crystal  case  theory  mean O–In distance over 3 neighbors of the other O of the defect pair in a 64-site cell with one k-point [Å]  mean O–In distance (one O of the defect pair to 3 In neighbours, 64-site cell, 1 k-point) [Å]  total spin magnetic moment [μ_B]
InP (indium phosphide)  complex of an oxygen-for-phosphorus substitution and an oxygen-for-phosphorus substitution, charge state 0, C_2v symmetry  r²SCAN  2.221  2.208  0